{"compound": "orthorhombic La3ZnO6", "space_group": "#36", "system": "neutral vacancy on the La sublattice (site 1 of 2), 40-atom cell, from the pure elements", "method": "BEEF-vdW", "remark": "doubtful: it includes the strain energy of another functional's geometry", "formation energy [eV]": 12.90}
{"compound": "Ti6Rh7Al16", "space_group": "Fm-3m", "system": "neutral Rh-on-Ti antisite, 29-atom cell, from the pure elements", "method": "GGA-PBEsol", "formation energy [eV]": -0.13}
{"compound": "hexagonal BaFe2Al9", "space_group": "#191", "system": "neutral vacancy on the Al sublattice (10-fold site), 24-atom cell, from the pure elements", "method": "GGA-PBEsol", "formation energy [eV]": 2.18}
{"compound": "orthorhombic In5Al", "space_group": "#69", "system": "neutral antisite Al on the In sublattice (10-fold site), 24-atom cell, In-rich", "method": "LDA", "remark": "doubtful: it includes the strain energy of another functional's geometry", "formation energy [eV]": -0.17}
{"compound": "Mg2Fe3P", "space_group": "R-3m", "system": "neutral Fe vacancy, 24-atom cell, from the pure elements", "method": "mBEEF", "remark": "not the ground state; doubtful: it includes the strain energy of another functional's geometry", "formation energy [eV]": 1.12}
{"compound": "orthorhombic Co4GaAl3", "space_group": "#47", "system": "neutral vacancy on the Al sublattice (site 1 of 2), 32-atom cell, from the pure elements", "method": "HSE06", "remark": "doubtful: it includes the strain energy of another functional's geometry", "formation energy [eV]": 3.33}
{"compound": "tetragonal Ta4Nb", "space_group": "#87", "system": "neutral antisite Ta on the Nb sublattice, 25-atom cell, Nb-rich", "method": "r²SCAN", "formation energy [eV]": 0.02}
{"compound": "monoclinic InAl3P3As", "space_group": "#5", "system": "neutral vacancy on the In sublattice, 48-atom cell, from the pure elements", "method": "LDA", "remark": "doubtful: it includes the strain energy of another functional's geometry", "formation energy [eV]": 3.41}
{"compound": "Sc3Ge2", "space_group": "R-3", "system": "neutral Sc interstitial, 30-atom cell, Sc-rich", "method": "GGA-PBEsol", "formation energy [eV]": 0.54}
{"compound": "cubic CaZnSn", "space_group": "#216", "system": "neutral antisite Ca on the Sn sublattice, 24-atom cell, from the pure elements", "method": "HSE06", "remark": "doubtful: it includes the strain energy of another functional's geometry", "formation energy [eV]": 3.01}
{"compound": "trigonal ZnGa2SnO6", "space_group": "#164", "system": "neutral antisite Sn on the Ga sublattice, 40-atom cell, from the pure elements", "method": "HSE06", "remark": "doubtful: it includes the strain energy of another functional's geometry", "formation energy [eV]": 2.53}
{"compound": "orthorhombic Sc3IrO", "space_group": "#63", "system": "neutral vacancy on the O sublattice, 30-atom cell, from the pure elements", "method": "HSE06", "remark": "doubtful: it includes the strain energy of another functional's geometry", "formation energy [eV]": 6.20}
{"compound": "orthorhombic K2NaI3", "space_group": "#71", "system": "neutral vacancy on the K sublattice, 30-atom cell, from the pure elements", "method": "SevenNet-l3i5 (machine-learned potential)", "formation energy [eV]": 2.40}
{"compound": "cubic MgY3C", "space_group": "#221", "system": "neutral vacancy on the C sublattice, 40-atom cell, from the pure elements", "method": "GGA-PBEsol", "formation energy [eV]": 0.88}
{"compound": "tetragonal La2Rh4AgAs3", "space_group": "#115", "system": "neutral antisite Ag on the La sublattice, 30-atom cell, from the pure elements", "method": "SCAN+rVV10", "remark": "doubtful: it includes the strain energy of another functional's geometry", "formation energy [eV]": 3.61}
{"compound": "orthorhombic V3SiC", "space_group": "#62", "system": "neutral vacancy on the C sublattice, 40-atom cell, from the pure elements", "method": "GGA-PBEsol", "formation energy [eV]": 2.06}
{"compound": "tetragonal La2GeMoO8", "space_group": "#82", "system": "neutral vacancy on the Ge sublattice, 48-atom cell, from the pure elements", "method": "r2SCAN+rVV10", "formation energy [eV]": 11.69}
{"compound": "monoclinic Sn2Ge3", "space_group": "#12", "system": "neutral vacancy on the Ge sublattice (site 1 of 3), 30-atom cell, Ge-rich", "method": "GGA-PBEsol", "formation energy [eV]": 1.24}
{"compound": "tetragonal IrRhCo2", "space_group": "#119", "system": "neutral antisite Co on the Ir sublattice, 36-atom cell, from the pure elements", "method": "GGA-PBEsol", "formation energy [eV]": 0.27}
{"compound": "FeCo2Ga", "space_group": "P4/mmm", "system": "neutral Ga vacancy, 32-atom cell, from the pure elements", "method": "mBEEF", "remark": "doubtful: it includes the strain energy of another functional's geometry", "formation energy [eV]": 3.86}
{"compound": "tetragonal Sr2Zn3Ga4Ge", "space_group": "#115", "system": "neutral antisite Ge on the Zn sublattice (4-fold site), 30-atom cell, from the pure elements", "method": "r²SCAN", "formation energy [eV]": 0.04}
{"compound": "hexagonal CaPtGa", "space_group": "#187", "system": "neutral vacancy on the Pt sublattice, 36-atom cell, from the pure elements", "method": "HSE06", "remark": "doubtful: it includes the strain energy of another functional's geometry", "formation energy [eV]": 2.29}
{"compound": "trigonal Ti2CrN3", "space_group": "#164", "system": "neutral vacancy on the N sublattice (site 2 of 3), 48-atom cell, from the pure elements", "method": "MACE-MPA-0 (machine-learned potential)", "formation energy [eV]": 1.81}
{"compound": "tetragonal CaMgY2", "space_group": "#99", "system": "neutral vacancy on the Y sublattice (next to 4 Mg and 8 Y), 32-atom cell, from the pure elements", "method": "PET-OMat-S (machine-learned potential)", "formation energy [eV]": 1.85}
{"compound": "trigonal In2AlN3", "space_group": "#156", "system": "neutral vacancy on the Al sublattice (site 1 of 2), 36-atom cell, from the pure elements", "method": "r²SCAN", "formation energy [eV]": 7.80}
{"compound": "tetragonal Mg3Pd12Al", "space_group": "#123", "system": "neutral antisite Al on the Mg sublattice (site 2 of 2), 32-atom cell, from the pure elements", "method": "r²SCAN", "formation energy [eV]": -0.60}
{"compound": "tetragonal V5MnSi2", "space_group": "#115", "system": "neutral antisite vanadium on the Mn sublattice, 32-atom cell, from the pure elements", "method": "r²SCAN", "formation energy [eV]": 0.14}
{"compound": "monoclinic Ta4MoSe10", "space_group": "#8", "system": "neutral vacancy on the Ta sublattice (site 1 of 4), 45-atom cell, from the pure elements", "method": "HSE06+D3(BJ)", "remark": "doubtful: it includes the strain energy of another functional's geometry", "formation energy [eV]": 5.34}
{"compound": "tetragonal MnPd12Au3", "space_group": "#123", "system": "neutral vacancy on the Pd sublattice (site 2 of 5), 32-atom cell, from the pure elements", "method": "r2SCAN+rVV10", "remark": "doubtful: it includes the strain energy of another functional's geometry", "formation energy [eV]": 1.27}
{"compound": "triclinic Ge8S3Se5", "space_group": "#1", "system": "neutral vacancy on the S sublattice (site 1 of 2), 32-atom cell, from the pure elements", "method": "rVV10", "formation energy [eV]": 2.39}
{"compound": "monoclinic Ru6ZnSi5", "space_group": "#12", "system": "neutral antisite Zn on the Ru sublattice (next to 6 Ru, 6 Si and 2 Zn), 24-atom cell, from the pure elements", "method": "r²SCAN", "formation energy [eV]": 2.27}
{"compound": "trigonal Au4AgCu2Sn5", "space_group": "#156", "system": "neutral vacancy on the Au sublattice (site 4 of 4), 36-atom cell, from the pure elements", "method": "MACE-MPA-0 (machine-learned potential)", "formation energy [eV]": 0.77}